Computed values

A neutral Al-on-Ti antisite (AlTi) in Al3 N4 Ti1 [I4/mmm] (cell size N_atoms = 40) was studied in DFT-HSE06, where its density of states N(E) averaged over approximately EF ± 0.4 eV equals 0.164 states/eV per atom.
Within DFT-r2SCAN, a (100) slab of Ga1 Ti3 [Pmmn] (9.2 Å thick film) is found to have an E_vac − EF of 4.35 eV.
Ta2MoMnRu2 [I4mm] was studied in DFT-HSE06 (remark: doubtful: it includes the strain energy of another functional's geometry), where its energy relative to the composition-weighted average of Ta3MnRu2 and Mo3MnRu2 in their P4/mmm forms equals 103.2 meV atom⁻¹.
Within DFT-PBEsol, a (110)-oriented film of Ag1 Nb1 Zr2 (thickness ~7 Å, Li replacing the outermost Ag atoms) is found to have a mean distance to the closest neighbouring atom of 2.839 Å, a separation of the outermost nuclei along the surface normal of 5.274 Å and a minimum distance d_min from a substitution site to any atom in the rest of the slab of 3.060 Å.
A (10-10) slab of B1 P2 Ru3 Sc3 [P-62m] (11.3 Å thick film) was studied in DFT-PBEsol, where its density of states N(E) averaged over approximately EF ± 0.2 eV equals 0.455 states/eV per atom.
Ni at the Pt position (NiPt) (site 1 of 2) in Al16 Pt7 Ti6 [Fm-3m] (1-in-7 replacement) was studied in DFT-PBEsol, where its substitution energy equals 1.01 eV.
A (100) slab of Ca2 Hf1 O4 [Pbam] (8.5 Å thick film) was studied in DFT-r2SCAN, where its valence band maximum below the vacuum level equals 5.82 eV.
A (001) slab of Al2 Ti1 [Pmmn] (8.4 Å thick film) was studied in DFT-PBEsol, where its surface energy γ equals 1.58 J/m².